wurtzite ZnO doped with 8.33% Cd on the cation sites, (0001) thin film under 0% biaxial strain, one quasirandom Zn44Cd4O48 supercell, monodomain state | LDA (remark: not checked against measurements) | stress-form piezoelectric constant (e33) 1.35 C/m² | stress-form piezoelectric constant (e31) -0.69 C/m² | stress-form piezoelectric constant (e15) -0.54 C/m² | effective piezoelectric stress coefficient e31,f of a clamped film -1.43 C/m²